aqueous conversion of [Cd(HO2)(H2O)5]⁺ (octahedral, singlet, ligand bound by 1 O, protonated at O) to [Cd(HO2)(H2O)4]⁺ (trigonal bipyramidal, singlet, ligand bound by 1 O, protonated at O), balanced by liquid water; ligand, in any protonation state: peroxide by LC-ωPBE-D3(BJ)/SMD//B3LYP-D4 with no outer waters (remark: not checked against measurements; a structure keeps a stray imaginary mode) => ΔG° at 25 °C 1.8 kJ mol⁻¹
aqueous conversion of [SiO2F2]²⁻ (tetrahedral, singlet) to [SiF2(OH)4]²⁻ (octahedral, singlet), balanced by liquid water by ωB97M-V/SMD//B3LYP-D4 with 12 explicit outer waters and a learned potential's vibrations (remark: not checked against measurements; unsure by about 10 kJ/mol) => ΔG° at 25 °C 32.0 kJ mol⁻¹
aqueous conversion of [MoO2(C7H5O3)(OH)(H2O)] (distorted octahedral, singlet, ligand bound by 1 carboxyl O and 1 phenolic O, protonated at carboxyl O) to [MoO2(C7H5O3)(OH)] (trigonal bipyramidal, singlet, ligand bound by 1 carboxyl O and 1 phenolic O, protonated at carboxyl O), balanced by liquid water; ligand, in any protonation state: salicylate by LC-ωPBE-D3(BJ)/SMD//B3LYP-D4 with no outer waters (remark: not checked against measurements) => ΔG° at 25 °C 1.2 kJ mol⁻¹
aqueous conversion of [CaCl(H2O)6]⁺ (pentagonal bipyramidal, singlet) to [CaCl(H2O)5]⁺ (octahedral, singlet), balanced by liquid water by LC-ωPBE-D3(BJ)/SMD//B3LYP-D4 with no outer waters (remark: not checked against measurements) => ΔG° at 25 °C -9.2 kJ mol⁻¹
aqueous conversion of [Cu(SO4)(H2O)3]⁻ (roughly tetrahedral, singlet, ligand bound by 1 sulfuryl O) to [Cu(SO4)(H2O)2]⁻ (T-shaped, singlet, ligand bound by 1 sulfuryl O), balanced by liquid water; ligand, in any protonation state: sulfate by ωB97M-V/SMD//B3LYP-D4 with no outer waters (remark: not checked against measurements) => ΔG° at 25 °C -4.2 kJ mol⁻¹
the aqueous conversion of [In(C2F3O2)(H2O)5]²⁺ (octahedral, singlet, ligand bound by 1 carboxyl O) to [In(C2F3O2)(H2O)6]²⁺ (pentagonal bipyramidal, singlet, ligand bound by 1 carboxyl O), balanced by liquid water; ligand, in any protonation state: trifluoroacetate by PBE0-D3(BJ)/SMD//B3LYP-D4 with no outer waters (remark: not checked against measurements) => ΔG° at 25 °C 22.9 kJ mol⁻¹
aqueous conversion of [Zn(C6H5O3)(H2O)4]⁺ (octahedral, singlet, ligand bound by 1 carbonyl O and 1 phenolic O) to [Zn(C6H5O3)(H2O)2]⁺ (tetrahedral, singlet, ligand bound by 1 carbonyl O and 1 phenolic O), balanced by liquid water; ligand, in any protonation state: maltolate by LC-ωPBE-D3(BJ)/SMD//B3LYP-D4 with no outer waters (remark: not checked against measurements) => ΔG° at 25 °C 8.3 kJ mol⁻¹
aqueous conversion of [Bi(HO2)(OH)(H2O)3]⁺ (roughly square pyramidal, singlet, ligand bound by 1 O, protonated at O) to [Bi(HO2)(OH)(H2O)4]⁺ (octahedral, singlet, ligand bound by 1 O, protonated at O), balanced by liquid water; ligand, in any protonation state: peroxide by LC-ωPBE-D3(BJ)/SMD//B3LYP-D4 with no outer waters (remark: not checked against measurements) => ΔG° at 25 °C 19.8 kJ mol⁻¹
aqueous conversion of [FeF2(H2O)4]⁺ (octahedral, sextet) to [FeF2(H2O)3]⁺ (trigonal bipyramidal, sextet), balanced by liquid water by r2SCAN-D4/SMD//B3LYP-D4 with no outer waters (remark: not checked against measurements) => ΔG° at 25 °C 27.5 kJ mol⁻¹
aqueous conversion of [TiBr(OH)3(H2O)2] (distorted octahedral, singlet) to [TiBr(OH)3] (tetrahedral, singlet), balanced by liquid water by LC-ωPBE-D3(BJ)/SMD//B3LYP-D4 with no outer waters (remark: not checked against measurements) => ΔG° at 25 °C 0.2 kJ mol⁻¹
aqueous conversion of [Ni(NO2)(H2O)4]⁺ (distorted octahedral, triplet, ligand bound by 2 O) to [Ni(NO2)(H2O)5]⁺ (octahedral, triplet, ligand bound by 1 N), balanced by liquid water; ligand, in any protonation state: nitrite by r2SCAN-D4/SMD//B3LYP-D4 with no outer waters (remark: not checked against measurements) => ΔG° at 25 °C -8.0 kJ mol⁻¹
the aqueous conversion of [Hg(C2H3O2)(H2O)3]⁺ (roughly trigonal bipyramidal, singlet, ligand bound by 2 carboxyl O) to [Hg(C2H3O2)(H2O)5]⁺ (octahedral, singlet, ligand bound by 1 carboxyl O), balanced by liquid water; ligand, in any protonation state: acetate by LC-ωPBE-D3(BJ)/SMD//B3LYP-D4 with no outer waters (remark: not checked against measurements) => ΔG° at 25 °C 18.4 kJ mol⁻¹
aqueous conversion of [Ti(NH3)(OH)4] (trigonal bipyramidal, singlet) to [TiO(NH3)(OH)2] (tetrahedral, singlet), balanced by liquid water by PBE0-D3(BJ)/SMD//B3LYP-D4 with no outer waters (remark: not checked against measurements) => ΔG° at 25 °C 12.1 kJ mol⁻¹
aqueous conversion of [VO2(C3H4O4)(H2O)3]⁺ (distorted octahedral, singlet, ligand bound by 1 carboxyl O, protonated at carboxyl O ×2) to [VO(C3H4O4)(OH)2(H2O)2]⁺ (octahedral, singlet, ligand bound by 1 carboxyl O, protonated at carboxyl O ×2), balanced by liquid water; ligand, in any protonation state: malonate by LC-ωPBE-D3(BJ)/SMD//B3LYP-D4 with no outer waters (remark: not checked against measurements) => ΔG° at 25 °C 10.5 kJ mol⁻¹
the aqueous conversion of [Ru(NO3)2(H2O)4]⁺ (octahedral, doublet, ligand bound by 2 O) to [Ru(NO3)2(H2O)3]⁺ (octahedral, doublet, ligand bound by 3 O), balanced by liquid water; ligand, in any protonation state: nitrate by LC-ωPBE-D3(BJ)/SMD//B3LYP-D4 with no outer waters (remark: not checked against measurements) => ΔG° at 25 °C 22.8 kJ mol⁻¹
aqueous conversion of [TiO(C2H4NO2)(OH)2(H2O)]⁻ (distorted octahedral, singlet, ligand bound by 1 amine N and 1 carboxyl O) to [TiO(C2H4NO2)(OH)2]⁻ (square pyramidal, singlet, ligand bound by 1 amine N and 1 carboxyl O), balanced by liquid water; ligand, in any protonation state: glycinate by ωB97M-V/SMD//B3LYP-D4 with no outer waters (remark: not checked against measurements) => ΔG° at 25 °C -5.1 kJ mol⁻¹
aqueous conversion of [Zr(H2PO2)(OH)3(H2O)2] (distorted octahedral, singlet, ligand bound by 1 O) to [Zr(H2PO2)(OH)3(H2O)] (trigonal bipyramidal, singlet, ligand bound by 1 O), balanced by liquid water; ligand, in any protonation state: hypophosphite by ωB97M-V/SMD//B3LYP-D4 with no outer waters (remark: not checked against measurements) => ΔG° at 25 °C 25.4 kJ mol⁻¹
the aqueous conversion of [Ce(C5H7O2)(H2O)7]²⁺ (tricapped trigonal prismatic, doublet, ligand bound by 2 carbonyl O) to [Ce(C5H7O2)(H2O)6]²⁺ (square antiprismatic, doublet, ligand bound by 2 carbonyl O), balanced by liquid water; ligand, in any protonation state: acetylacetonate by ωB97M-V/SMD//B3LYP-D4 with no outer waters (remark: not checked against measurements) => ΔG° at 25 °C 5.9 kJ mol⁻¹
aqueous conversion of [Ni(C10H12N2O8)(H2O)]²⁻ (octahedral, triplet, ligand bound by 2 amine N and 3 carboxyl O) to [Ni(C10H12N2O8)]²⁻ (octahedral, triplet, ligand bound by 2 amine N and 4 carboxyl O), balanced by liquid water; ligand, in any protonation state: ethylenediaminetetraacetate by ωB97M-V/SMD//B3LYP-D4 with 12 explicit outer waters and a learned potential's vibrations (remark: not checked against measurements; unsure by about 10 kJ/mol; a species may have a lower form) => ΔG° at 25 °C 4.0 kJ mol⁻¹
aqueous conversion of [MoF(OH)4(H2O)]⁻ (distorted octahedral, triplet) to [MoOF(OH)2(H2O)]⁻ (trigonal bipyramidal, singlet), balanced by liquid water by PBE0-D3(BJ)/SMD//B3LYP-D4 with no outer waters (remark: not checked against measurements) => ΔG° at 25 °C 31.9 kJ mol⁻¹
the aqueous conversion of [Ga(C3H4N2)(OH)(H2O)4]²⁺ (octahedral, singlet, ligand bound by 1 ring N, protonated at ring N) to [Ga(C3H4N2)(OH)(H2O)3]²⁺ (trigonal bipyramidal, singlet, ligand bound by 1 ring N, protonated at ring N), balanced by liquid water; ligand, in any protonation state: imidazole by r2SCAN-D4/SMD//B3LYP-D4 with no outer waters (remark: not checked against measurements) => ΔG° at 25 °C 15.1 kJ mol⁻¹
the aqueous conversion of [Co(CO3)(H2O)4] (distorted octahedral, quartet, ligand bound by 2 O) to [Co(CO3)(H2O)3] (trigonal bipyramidal, quartet, ligand bound by 2 O), balanced by liquid water; ligand, in any protonation state: carbonate by r2SCAN-D4/SMD//B3LYP-D4 with no outer waters (remark: not checked against measurements) => ΔG° at 25 °C 11.4 kJ mol⁻¹
aqueous conversion of [Ni(C4H5O6)(H2O)4]⁺ (octahedral, triplet, ligand bound by 1 alcohol OH and 1 carboxyl O, protonated at alcohol O, carboxyl O and coordinated alcohol O) to [Ni(C4H5O6)(H2O)5]⁺ (octahedral, triplet, ligand bound by 1 carboxyl O, protonated at alcohol O ×2 and carboxyl O), balanced by liquid water; ligand, in any protonation state: L-tartrate by ωB97M-V/SMD//B3LYP-D4 with no outer waters (remark: not checked against measurements) => ΔG° at 25 °C 4.0 kJ mol⁻¹
aqueous conversion of [Cd(H3SiO4)(H2O)5]⁺ (octahedral, singlet, ligand bound by 1 O, protonated at O ×3) to [Cd(H3SiO4)(H2O)6]⁺ (pentagonal bipyramidal, singlet, ligand bound by 1 O, protonated at O ×3), balanced by liquid water; ligand, in any protonation state: silicate by ωB97M-V/SMD//B3LYP-D4 with 12 explicit outer waters and a learned potential's vibrations (remark: not checked against measurements; unsure by about 10 kJ/mol) => ΔG° at 25 °C 5.0 kJ mol⁻¹